Compound  Case  Theory  Remark  Result
dried amorphous SiO2 substrate with exposed, strained silicon sites and 1.4 × 10¹⁴ free OH groups per cm²  N atom (bonded to 2 C and Zr, and to Si of the surface) of intact adsorbed Zr(NEtMe)4, adsorption density 0.69 nm⁻²  r²SCAN ΔSCF on r²SCAN+rVV10 geometries  its lab check passed, but had no case like this; one small patch, and a learned potential made the glass; the surface is metastable, as it has a lower form; at best metastable, as a reacted form is lower  core-level N 1s binding energy (from the vacuum level of the adsorbate-free surface, calibrated to one measured line) 404.48 eV
clean (0001) surface of β-Si3N4  surface N atom (bonded to 3 Si, and to Si of the adsorbate; level with the adsorbate-free surface's top heavy atom) beside intact adsorbed SiF4, adsorption density 0.67 nm⁻²  r²SCAN ΔSCF on r²SCAN+rVV10 geometries  its lab check passed, but had no case like this; the surface is metastable, as it has a lower form; partly dissociated, with a bond stretched by over 18%; at best metastable, as a reacted form is lower  core-level N 1s binding energy (from the vacuum level of the adsorbate-free surface, calibrated to one measured line) 404.81 eV; core-level N 1s binding-energy shift (relative to the substrate's own line) 2.18 eV; initial-state part of the N 1s shift (relative to the substrate's own line) 2.11 eV; final-state (screening) part of the N 1s shift (relative to the substrate's own line) 0.07 eV